[r2SCAN + Boltzmann transport with a constant mean free path] TaNiB (Cmcm), r2SCAN structure, axes c < a < b (remark: this method missed its lab check; the bands' parts of the mean Hall coefficient nearly cancel, so unequal scattering could change even its sign; so anisotropic that a polycrystal's value can lie far from the mean): apparent carrier density from the size of the mean Hall coefficient at 295 K = 4.78 ×10²² cm⁻³, Hall mobility at 295 K per nm of mean free path = 0.791 cm²/(V s)